Simulation summary

According to r2SCAN (VASP), B on C's site at the stacking fault (4,1) on (0001) in carborundum (SiC) in #186 (4H polytype, Zhdanov numbers counted towards the Si face, charge -1, relative to its cubic site in the bulk on the polar fault's lower-energy side) (remark: not checked against measurements; uncertain by about 0.005 eV from the potential step across the fault) has a site energy (0.3 Å from the fault's middle towards the anion face, in cubic stacking) of 0.035 eV, a site energy (2.2 Å from the fault's middle towards the cation face, in cubic stacking) of -0.059 eV, a site energy (2.8 Å from the fault's middle towards the anion face, in cubic stacking) of 0.096 eV, a site energy (4.7 Å from the fault's middle towards the cation face, in hexagonal stacking) of -0.020 eV and a site energy (10.4 Å from the fault's middle towards the anion face, in hexagonal stacking) of 0.140 eV. At the PBEsol on rescaled r2SCAN geometries (VASP) level, Sc on Ga's site at the extrinsic stacking fault on (111) in gallium monoarsenide (GaAs) in #216 (charge 0, relative to its site in the bulk) (remark: not checked against measurements) shows a site energy (1.2 Å from the fault's middle towards the anion face, in cubic stacking) of -0.070 eV and a site energy (2.0 Å from the fault's middle towards the cation face, in hexagonal stacking) of -0.061 eV. According to r2SCAN (VASP), Pb on Ge's site at the coherent twin boundary on (111) in germanium (Ge) in #227 (charge 0, relative to its site in the bulk) (remark: not checked against measurements) has a site energy (1.2 Å from the fault's middle, in hexagonal stacking) of -0.048 eV, a site energy (2.1 Å from the fault's middle, in cubic stacking) of -0.009 eV, a site energy (4.5 Å from the fault's middle, in cubic stacking) of 0.004 eV and a site energy (5.3 Å from the fault's middle, in cubic stacking) of 0.001 eV. According to HSE06 on r2SCAN geometries (VASP), Pb on Si's site at the extrinsic stacking fault on (111) in elemental silicon (Si) in #227 (charge 0, relative to its site in the bulk) (remark: not checked against measurements) has a site energy (1.2 Å from the fault's middle, in cubic stacking) of -0.004 eV, a site energy (2.0 Å from the fault's middle, in hexagonal stacking) of -0.066 eV and a site energy (4.3 Å from the fault's middle, in hexagonal stacking) of -0.068 eV. According to PBEsol on rescaled r2SCAN geometries (VASP), C on P's site at the intrinsic stacking fault on (111) in GaP in F-43m (charge -1, relative to its site in the bulk on the polar fault's lower-energy side) (remark: not checked against measurements; uncertain by about 0.005 eV from the potential step across the fault) has a site energy (0.4 Å from the fault's middle towards the anion face, in hexagonal stacking) of 0.050 eV, a site energy (2.8 Å from the fault's middle towards the cation face, in hexagonal stacking) of 0.034 eV and a site energy (5.9 Å from the fault's middle towards the cation face, in cubic stacking) of 0.002 eV. At the r2SCAN (VASP) level, As on P's site at the intrinsic stacking fault on (111) in aluminum monophosphide (AlP) in #216 (charge 0, relative to its site in the bulk) (remark: not checked against measurements) shows a site energy (0.4 Å from the fault's middle towards the anion face, in hexagonal stacking) of -0.006 eV, a site energy (2.8 Å from the fault's middle towards the cation face, in hexagonal stacking) of -0.005 eV, a site energy (3.6 Å from the fault's middle towards the anion face, in cubic stacking) of -0.002 eV, a site energy (5.9 Å from the fault's middle towards the cation face, in cubic stacking) of -0.001 eV and a site energy (9.9 Å from the fault's middle towards the anion face, in cubic stacking) of 0.000 eV.